Simulation summary

Compound & Space group & System & Theory & Result \\
\hline
Cu6Sn4Si6P12S & I-43m & (100) surface & DFT-r2SCAN & surface energy 0.96 J/m² \\
Ga6O3N4 & Imm2 & - & DFT-HSE06 & calculated least direct gap 3.15 eV \\
CaLa2ThB4O12 & P-1 & (010) surface & DFT-r2SCAN & surface energy 0.88 J/m² \\
Al2BeGeN4 & I-42m & - & DFT-r2SCAN & shear modulus 137 GPa; Young's modulus 337 GPa \\